Simulation summary

We ran RPBE + defect scattering theory on the rearranged defect that began as N on Pt's site in Pt2Si (No. 139) (remark: not checked against measurements; a host atom left its site as it relaxed) and found that its residual resistivity in the dilute limit (averaged over directions) is 20.0 μΩ cm per at.%.
We ran PBEsol on HSE06 geometries on the Ga-Ga pair (Ga_Al–Ga_Al) in alpha-Al2O3 (No. 167) (charge -1, spin 1/2, about C1 symmetry, nucleus: O with 2 Al at 1.80 to 1.89 Å and 1 Ga at 1.86 Å, 2.29 Å from the atom with the most spin) (remark: this charge is never the stable one) and found that its isotropic ¹⁷O hyperfine coupling a is -73.9 MHz, its axial ¹⁷O hyperfine coupling b (A∥ = a + 2b) is -5.69 MHz, its quadrupole coupling eQVzz/h of ¹⁷O is -3.07 MHz and its net spin on the atom (in its Voronoi cell) is 0.046 electrons.
We ran rev-vdW-DF2 on the reaction Al(dmap)(CH3)2* → Al(dmap)(CH3)* + CH3* on Al-terminated θ-CuAl2(001) precovered with 3.3 dmap per nm² (1.83 nm² cell, dmap: 1-dimethylamino-2-propoxide) (remark: this method missed its lab check on clean surfaces' barriers; the surface itself rearranges; the layer rearranges into a higher form than its reference, and a lower one may exist) and found that its activation barrier from the adsorbed reactant is 2.28 eV, its reverse activation barrier from the separately adsorbed products is 0.95 eV and its energy of the transition state relative to the gas-phase reactant is 1.70 eV.
When the gas-phase silylation YCl3 + Si2Cl6 → Y(SiCl3)Cl2 + SiCl4 is calculated with r2SCAN-D4//ωB97X-D3(BJ) (remark: not checked against measurements; the saddle lies below the separated products), the activation enthalpy at 298 K (from separated reactants, singlet path) is 58.6 kJ/mol.
We ran ωB97X-D3(BJ) on the reactant complex of the gas-phase ligand exchange Sb(N(CH3)2)3 + AlH3 → SbH(N(CH3)2)2 + AlH2(N(CH3)2) (multiplicity: singlet) and found that its Sb-N distance (bond that the reaction breaks) is 2.14 Å, its Sb-N Mayer bond order (bond that the reaction breaks) is 0.63, its Al-H distance (bond that the reaction breaks) is 1.62 Å, its Al-H Mayer bond order (bond that the reaction breaks) is 0.87, its Sb-H distance (bond that the reaction forms) is 2.78 Å and its Sb-H Mayer bond order (bond that the reaction forms) is 0.09.
We ran rev-vdW-DF2 on Al(CH3)3* on Al/Co-terminated CoAl(110) precovered with 3.3 CH2CHCH2/nm² (in-plane cell area 0.91 nm²) and found that its shortest bond from adsorbate Al to surface Co is 2.43 Å, its shortest bond from adsorbate Al to surface Al is 2.98 Å, its shortest bond from adsorbate C to surface Co is 2.08 Å, its longest Al-C bond length within the adsorbate is 2.27 Å and its Al-H bond length within the adsorbate is 1.94 Å.
When gaseous BiF2 (name: bismuth difluoride) is calculated with binary-encounter-Bethe (BEB) theory on G0W0 levels//ωB97X-D3(BJ) (remark: this method missed its lab check), the peak total electron-impact ionization cross section is 6.60 Å².
When Ta replacing Si in zinc blende SiGe (an ordered alloy, charge 0, spin 1/2, about D2d symmetry, nucleus: Ta with 4 Ge at 2.53 Å, part of the defect and with the most spin) is calculated with HSE, the net spin on the atom (in its Voronoi cell) is 0.801 electrons, the net s spin on the atom (in its PAW sphere) is 0.151 electrons, the net p spin on the atom (in its PAW sphere) is -0.001 electrons, the net d spin on the atom (in its PAW sphere) is 0.618 electrons and the net f spin on the atom (in its PAW sphere) is -0.001 electrons.
When an O atom (neighbours Ga at 1.84 Å (which has 4 O), Ga at 1.86 Å (4 O), Zn at 1.95 Å (4 O)) in amorphous Ga-Zn oxide (Ga:Zn = 1:1) (defect-free, quenched sample 8, rearranged to a lower form, 1 eV broadening, energy scale calibrated to ZnO's measured peak) is calculated with r2SCAN with a full core hole (remark: not checked against measurements; a learned potential made the glass), the peak cross-section of the O K-edge absorption (1st of 3 peaks) is 0.98 Mb, the peak cross-section of the O K-edge absorption (2nd of 3 peaks) is 1.32 Mb and the peak cross-section of the O K-edge absorption (3rd of 3 peaks) is 0.38 Mb.
We ran LDA on perovskite SrZrO3 with 6 Hf for Zr in 8 formula units (one quasi-random cell, stress-free, space group P21/m, pseudocubic axes a ≤ b ≤ c) (remark: not checked against measurements) and found that its lattice constant a is 4.034 Å, its lattice constant b is 4.045 Å, its lattice constant c is 4.045 Å, its volume per formula unit is 66.00 Å³, its mean bond angle at the anions that join octahedra is 155.2 degrees and its largest deviation of a cell angle from 90° is 0.5 degrees.
When the C-Pt pair (C_i–Pt_Si) in Si (total magnetic moment 1 μB for q = +1 and 0 μB for q = 0, metastable configuration at q = +1) is calculated with HISS (remark: the same atoms are lower as another defect; the spin is unsure), the mass-weighted displacement ΔQ between the charge states (+1/0) is 1.61 amu^½ Å and the largest displacement of an atom between the charge states (+1/0) is 0.13 Å.
We ran r²SCAN on N on O's site next to a vacancy of Y in cubic Y2O3 (Ia-3) (charge +2, on the Y site with 6 O at 2.25 to 2.33 Å) and found that its Bader charge of Y (one atom 4.1 Å from the defect's centre) is 2.21 e and its Bader charge of O (one atom 5.3 Å from the defect's centre) is -1.44 e.